Compound	Case	Theory	Remark	log10 of the reactive sticking probability at 300 °C, assuming no blocking by the layer
adsorbed HCHO → adsorbed HCO + adsorbed H on Ru(0001) bearing 3.1 Me-amd ligands per nm²	1.59 nm² cell, Me-amd: N,N'-dimethylacetamidinate	harmonic transition-state theory on rev-vdW-DF2	this method missed its lab check on clean surfaces' barriers; any barrier to entering the layer is left out	0.0